When a neutral C vacancy in Cr4AuGaC2 in P-6m2 (32-atom cell) is calculated with r²SCAN, the mean radial shift ⟨Δr⟩ of the defect's first neighbours (negative if inward) is -0.169 Å and the largest displacement magnitude among host-lattice atoms is 0.187 Å.
We ran PBEsol on lanthanum dititanate in C2/m and found that its compression modulus is 94 GPa.
We ran PBEsol on a neutral interstitial Ar atom (Ar<sub>i</sub>) in cesium strontium cadmium arsenide Cs<sub>2</sub>SrCdAs<sub>2</sub> in P-4m2 (48-atom cell, μ<sub>i</sub> = μ<sub>i</sub>(pure element)) and found that its ΔE<sub>f</sub> is 1.07 eV.
We ran HISS on Cl replacing O (ClO) (site 2 of 3) in lanthanum tungsten oxide La<sub>2</sub>WO<sub>6</sub> in P2<sub>1</sub>/c (8.33% Cl substitution) and found that its calculated maximum bandgap in the neighbourhood of the Fermi energy is 3.269 eV, its calculated ε(lowest unoccupied) − ε(highest occupied) is 2.324 eV and its total spin moment m<sub>s</sub> of the cell is 1 Bohr magnetons.
We ran WC on a (110) slab of BiGaGe<sub>2</sub> (~8 Å thick) and found that its density of electronic states g(E) within roughly 0.2 eV on either side of the Fermi level is 0.219 states/eV per atom.
We ran HSE06 on Ag<sub>2</sub>S<sub>3</sub>Sb in Imm2 (remark: doubtful: the cell's symmetry or starting geometry may have kept it from a lower structure) and found that its density of electronic states g(E) within roughly 0.2 eV on either side of the Fermi level is 0.088 states/eV per atom.
When Sn replacing Al (SnAl) (15-fold site) in niobium chromium aluminum carbide Nb<sub>3</sub>CrAl<sub>2</sub>C<sub>2</sub> in P3m1 (1/8 substitution) is calculated with rMS-RPBEl (remark: doubtful: it includes the strain energy of another functional's geometry), the energy of substitution is 0.30 eV.
When V substituting for Ni in CuAl2-type Ta2Ni in I4/mcm (1 in 8) is calculated with r²SCAN, the energy of substitution is 1.52 eV.
We ran PET-MAD-S 1.6+D3(BJ) (machine-learned potential) on the Br<sub>2</sub>ClCs<sub>3</sub> (10-10) surface in P-3m1 (film thickness 13.0 Å) and found that its surface formation energy is 0.33 J m-2.
When the B<sub>2</sub>NP (110) surface in Pmc2<sub>1</sub> (film thickness 12.5 Å) is calculated with HSE06, the calculated smallest valence-to-conduction band gap at the same k-point is 2.082 eV.
We ran optB88-vdW on Hg replacing Zn (HgZn) in YScAgZn intermetallic in F-43m (1/8 substitution) and found that its density of electronic states g(E) within roughly 0.4 eV on either side of the Fermi level is 0.969 states/eV per atom.
We ran r2SCANh on a neutral Br vacancy (VBr) (5-fold site) in sodium tin bromide Na<sub>2</sub>SnBr<sub>4</sub> in Cmmm (28 atoms per supercell) (remark: doubtful) and found that its calculated maximum bandgap in the neighbourhood of the Fermi energy is 1.745 eV.